Simulation summary

According to r2SCAN, Ge3Ir6LaSi (No. 187) has an elastic stiffness constant C11 of 384 GPa, an elastic stiffness constant C12 of 158 GPa, an elastic stiffness constant C13 of 164 GPa, an elastic stiffness constant C33 of 352 GPa and an elastic stiffness constant C44 of 104 GPa.

At the r2SCAN level, B2GeNb5 (No. 140) shows an elastic stiffness constant C11 of 439 GPa, an elastic stiffness constant C12 of 111 GPa, an elastic stiffness constant C13 of 130 GPa, an elastic stiffness constant C33 of 377 GPa, an elastic stiffness constant C44 of 160 GPa and an elastic stiffness constant C66 of 137 GPa.

According to r2SCAN+U, olivine NiO4P has an elastic stiffness constant C11 of 151 GPa, an elastic stiffness constant C12 of 13.9 GPa, an elastic stiffness constant C13 of 34.1 GPa, an elastic stiffness constant C22 of 171 GPa, an elastic stiffness constant C23 of 15.9 GPa and an elastic stiffness constant C33 of 150 GPa.

At the r2SCAN level, Co8Nb3Zr (No. 156) shows an elastic stiffness constant C11 of 283 GPa, an elastic stiffness constant C12 of 158 GPa, an elastic stiffness constant C13 of 141 GPa, an elastic stiffness constant C33 of 288 GPa, an elastic stiffness constant C44 of 47.7 GPa and an elastic stiffness constant C14 of 4.7 GPa.

At the r2SCAN+rVV10 level, CI5Y4 (No. 12) shows an elastic stiffness constant C46 of -1.0 GPa.

At the r2SCAN+rVV10 level, SrZrSb (P4/nmm) shows an elastic stiffness constant C11 of 99.9 GPa, an elastic stiffness constant C12 of 55.8 GPa, an elastic stiffness constant C13 of 27.4 GPa, an elastic stiffness constant C33 of 86.9 GPa, an elastic stiffness constant C44 of 31.1 GPa and an elastic stiffness constant C66 of 52.2 GPa.

At the r2SCAN level, Ni2Si2Th (No. 139) shows an elastic stiffness constant C11 of 274 GPa, an elastic stiffness constant C12 of 99.4 GPa, an elastic stiffness constant C13 of 112 GPa, an elastic stiffness constant C33 of 243 GPa, an elastic stiffness constant C44 of 89.3 GPa and an elastic stiffness constant C66 of 77.5 GPa.

At the r2SCAN+U level, CrO4Sm (No. 98) shows an elastic stiffness constant C11 of 228 GPa, an elastic stiffness constant C12 of 50.9 GPa, an elastic stiffness constant C13 of 87.0 GPa, an elastic stiffness constant C33 of 316 GPa, an elastic stiffness constant C44 of 45.2 GPa and an elastic stiffness constant C66 of 11.9 GPa.